SnGeO4 [Cmmm], temperature: 300, grain: 20, mass of: Ge, mass: 118.7
functional: Boltzmann equation in the hybrid HSE06, with Ge's mass set to 118.7
direction-averaged κL (20 nm grains, 300 K, HSE06 phonon BTE, one element's mass modified): 10.11 W/m·K

Be2SeS [P-4m2], temperature: 300, grain: 20, mass of: S, mass: 79.0
functional: Boltzmann equation in the hybrid HSE06, with S's mass set to 79
direction-averaged κL (20 nm grains, 300 K, HSE06 phonon BTE, one element's mass modified): 14.59 W/m·K